{"formula": "La-substituted wurtzite AlN (33.3% cation-site substitution)", "case": "(0001) epitaxial film, +1% biaxial strain, alloy modeled by one Al32La16N48 SQS", "xc": "r²SCAN+rVV10", "remark": "the same calculation in HSE06 missed its lab check", "calculated energy band gap (counting any defect levels) [eV]": 2.10}
{"formula": "NH adsorbed on PtSi(011) with Si termination (axes b < a < c)", "case": "surface cell area 1.58 nm²", "xc": "RPBE//rev-vdW-DF2", "remark": "not checked against measurements; the surface itself rearranges; may be far too high, as forms that rebuild the surface were set aside", "adlayer formation energy per adsorbate at 10.1/nm², with gaseous NH3 and H2 as reference states [eV]": 0.67, "adlayer formation energy per adsorbate at 13.3/nm², with gaseous NH3 and H2 as reference states [eV]": 0.93}
{"formula": "reaction Ru(cod)(CO)3(g) + 11 O2(g) → Ru(s) + 8 CO2(g) + 3 CO(g) + 6 H2O(g)", "case": "cod: 1,5-cyclooctadiene", "xc": "ωB97M(2) with measured sublimation enthalpies", "remark": "the same calculation in ωB97M-V missed its lab check", "ΔHr at 298 K [eV]": -45.85}
{"formula": "amorphous Ta2O5 with 4.7×10¹⁴ OH/cm²", "case": "reaction [C2H5O]* + Ru(tmm)(CO)3 → [C2H5O]Ru(tmm)(CO)2* + CO (Ru(tmm)(CO)3 = tricarbonyl(trimethylenemethane)ruthenium) at a full inhibitor layer of ethanol (bound by EtOH + OH* → C2H5O* + H2O; 4.7 per nm²), 1.27 nm² supercell, gas pressure 10 Pa", "xc": "transition-state theory on optB88-vdW//r²SCAN+rVV10", "remark": "not checked against measurements; from a constrained structure, not a true saddle; one patch of a glass that a learned potential made; the slab has a lower form; the true top may be higher; with estimated vibrations", "kB T² d ln k/dT for the reaction from the adsorbed state at 250 °C [eV]": 2.08, "log10 k_fwd (k_fwd in s⁻¹, adsorbed reactant) at 250 °C": -7.3, "log10 of the fraction of impinging molecules that react at 250 °C": -19.5}
{"formula": "Si(100) 2×1 with both atoms of every dimer bearing one H", "case": "etch step H2O2(g) → H2O (near the surface, with no covalent bond to it) + O (on its neighbour Si and a further Si), with the surface's Si-Si parted (the first reaction of H2O2 near the Si-Si back bond of (*Ge)(*Si)(*SiH)SiH; Ge in place of one of the site's Si neighbours), 1.18 nm² surface cell", "xc": "RPBE//r²SCAN+rVV10", "remark": "not checked against measurements", "E_ads before reaction (negative = bound) [eV]": 0.14, "ΔE_rxn (separated reactants → product) [eV]": -3.94}
{"formula": "the reaction Rh(acac)(CO)2(g) + 2 SiH2Cl2(g) → RhSi(s) + CH3CCH(g) + SiCl2(g) + CH2CO(g) + 2 CO(g) + 1/2 H2(g) + 2 HCl(g) + H2O(g)", "case": "acac: acetylacetonate", "xc": "r²SCAN+rVV10//rev-vdW-DF2", "remark": "this method missed its lab check, putting depositions too far uphill", "electronic contribution to the reaction energy [eV]": 6.30, "free energy change of the reaction at 200 °C, 1 bar of each gas [eV]": 2.05, "free energy change of the reaction at 300 °C, 1 bar of each gas [eV]": 1.24, "free energy change of the reaction at 400 °C, 1 bar of each gas [eV]": 0.44}
{"formula": "W", "sg": "Im-3m", "case": "free-standing 1.27 nm diameter [100] nanowire, 25 atoms in one repeat length", "xc": "DFT-r2SCAN", "remark": "not checked against measurements", "formation energy per atom relative to the parent bulk crystal at 0 K [eV per atom]": 1.192, "excess energy normalized by the nominal surface area at 0 K [J/m²]": 3.79}
{"formula": "amorphous InGaZnO4 with a low mass density of 4.75 g cm⁻³", "case": "In atom (bonded to 4 O; to 5 O without the defect; 2.37 Å from the defect) at an O vacancy holding one H (charge +1; as H on metal; the missing O was bonded to 2 In and 1 Ga; nearest metals Ga at 1.7 Å, In at 2.0 Å, In at 2.4 Å, Ga at 3.3 Å and Zn at 3.8 Å)", "xc": "DFT-r2SCAN", "remark": "not checked against measurements; a learned potential made the glass; without the cell's charged background, about 0.2 eV higher per unit of positive charge; with the core hole its sign may differ", "initial-state In 1s core-level binding energy shift relative to the In average in the defect-free film [eV]": 0.69, "In 1s binding energy shift in the initial-state approximation, relative to the same atom without the defect [eV]": 0.82}
{"formula": "bare α-Al2O3(0001) slab", "case": "ordered monolayer of the phosphonic acid C12H24F3O3P (R-PO(OH)2 → RPO3H* + H*, R = 12,12,12-trifluorododecyl, H* on a surface anion), 2.56 molecules/nm², 1 per cell", "xc": "rev-vdW-DF2", "remark": "this kind of calculation missed its lab check; such tilts were far too large; protons moved, so the layer isn't quite the equation's product; includes a rearrangement of the surface", "inclination of the molecular tails to the surface normal [°]": 62}
{"formula": "gas-phase dissociative electron attachment e⁻ + Zr(MeCp)(OMe) → Zr(OMe)⁻ + MeCp", "xc": "r²SCAN-D4//ωB97X-D3(BJ)", "remark": "not checked against measurements", "thermochemical threshold Eth(0 K) [eV]": 3.96}
{"formula": "interstitial La in 42% H a-SiC:H", "case": "+1 charge state, Fermi level at the middle of the gap, averaged over supercells using the most stable site in each", "xc": "PBEsol on r²SCAN geometries", "remark": "not checked against measurements; the glass is a bond-switching model", "E_sol vs. bulk La [eV]": 0.50, "solution energy with a gas-phase La atom as reference [eV]": -4.25}
{"formula": "antiparallel bilayer of HfS2 on H-MoTe2 midway between AbA BaC and AbA CbA stacking", "case": "registry given bottom first, anions in caps, strained to a shared lattice constant a", "xc": "HSE06-D3(BJ) on r²SCAN+rVV10 geometries", "remark": "not checked against measurements", "Δφ (electrostatic potential in vacuum, above minus below) [mV]": -72.9}
{"formula": "hydrogen loss from adsorbed CH2NH (CH2NH* → CH2N* + H*) on the Mo/Si-terminated (110) slab of tetragonal MoSi2", "xc": "optB88-vdW//rev-vdW-DF2", "remark": "not checked against measurements", "reaction energy E_rxn, non-interacting separate adsorbates [eV]": -0.07}
{"formula": "substitutional Ru on the Al sublattice at the (211) twin boundary in θ-CuAl2", "case": "site of lowest segregation energy, one solute atom per 0.74 nm²", "xc": "DFT-r2SCAN", "smallest Ru-Al spacing around the Ru solute [Å]": 2.48, "smallest Ru-Cu spacing around the Ru solute [Å]": 2.73, "Ru solute charge from Bader analysis [e]": -2.52, "site volume of the Ru solute from Voronoi tessellation [Å3]": 14.9}
{"formula": "gaseous Fe(CO)4⁺", "case": "doublet, cation of: tetracarbonyliron", "xc": "ωB97M-V//ωB97X-D3(BJ)", "remark": "a ground state's spin is unsure", "electronic energy of the quartet relative to the doublet [eV]": -0.05}
{"formula": "amorphous Si3N4 film surface with NH2 and NH site densities of 4.3 and 4.3 nm⁻², respectively", "case": "reaction C5H9O2* + H2O → tBuCOOH + OH* at a full inhibitor layer of pivalic acid (bound by tBuCOOH + NH2* → C5H9O2* + NH3; 3.4 per nm²), 1.16 nm² supercell", "xc": "HSE06-D3(BJ)//r²SCAN+rVV10", "remark": "r2SCAN+rVV10 missed its lab check on layers' densities and losses; its edge-sharing tetrahedra may be unusually reactive; one patch of a glass that a learned potential made; the slab has a lower form", "reaction energy to the adsorbed products, relative to the separated reactants [eV]": -0.85, "reaction energy to the fully separated products, referenced to the separated reactants [eV]": 0.06, "product desorption energy [eV]": 0.91}